Calculated properties

Sc5Mg2Rh2In (space group P4/mbm, #127)
functional: DFT (r2SCAN)
interband ε_2 at 0.5 eV: 92
interband ε_2 at 0.75 eV: 47
interband ε_2 at 1 eV: 31
interband ε_2 at 1.25 eV: 23
interband ε_2 at 1.5 eV: 17
interband ε_2 at 2 eV: 15

Na3Cl (space group P4/mmm)
functional: r²SCAN+rVV10
shortest Na–Cl bond length: 2.97 Å
distance between nearest sodium atoms: 3.33 Å